{"formula": "CuF3", "sg": "R-3c", "case": "at T = 300 K", "xc": "r²SCAN", "frequency below which heat is carried (50%) [cm-1]": 90, "frequency below which heat is carried (90%) [cm-1]": 236}